Crystal	Symmetry	System	Theory	Remark	low-frequency dielectric constant	experiment
orthorhombic NaBF4	-	under +3.6% shear between [010] and [001]	r²SCAN	-	4	-
Mg4TiSiO8	F-43m	-	GGA-PBEsol	-	9	-
cubic TiSiO4	F-43m	-	GGA-PBE	-	5	Ti0.5Si0.5O2 (alloy): static permittivity 23 (sol-gel film calcined at 600 C, 0.5 kHz to 13 MHz, approximate)
w-AlN	-	-	PBE+D3(BJ)	-	9	static permittivity 9.1 (hexagonal)
orthorhombic tridymite (SiO2)	C2221	+3% uniaxial strain along [010]	GGA-PBEsol	-	4	unstrained SiO2 (amorphous, fused quartz): static permittivity 3.9 (at 1 MHz)
CaC2-type BaO2	-	+1% axial strain in the [100] direction	GGA-PBEsol	-	16	unstrained BaO2 (I4/mmm): static permittivity 10.7 (298 K, at 2 MHz)
tetragonal BaLiAgGeSe4	I-4	+3% uniaxial deformation along [001], cell otherwise fixed	r²SCAN	doubtful	11	-
cubic Cs2IBr	Fm-3m	under biaxial strain of +0.8% in the (001) plane	GGA-PBEsol	-	9	-
wurtzite CdS	P63mc	+1.5% biaxial strain in the (0001) plane, other dimensions held	GGA-PBE	doubtful	11	unstrained CdS (P63mc): static permittivity 8.9 (300 K)
rhombohedral NaPF6	R-3	at the lattice parameters of NaAsF6	GGA-PBEsol	-	4	-
rhombohedral Al2PAs	R3m	under biaxial strain of -1% in the (0001) plane	GGA-PBEsol	-	11	-
S	P3121	-	PBE+D3(BJ)	-	6	S (Fddd): static permittivity 4 (293 K, mean value)